DFT results

## Gd3BiO7 (Cmcm)
DFT-r2SCAN results
r.m.s. amplitude of vibration of gadolinium parallel to the a axis at 298 K: 0.076 Å
RMS atomic displacement (Gd, b axis, 298 K): 0.069 Å
rms displacement of Gd along c at 298 K: 0.069 Å
r.m.s. amplitude of vibration of bismuth parallel to the a axis at 298 K: 0.057 Å
RMS atomic displacement (Bi, b axis, 298 K): 0.054 Å
rms displacement of Bi along c at 298 K: 0.053 Å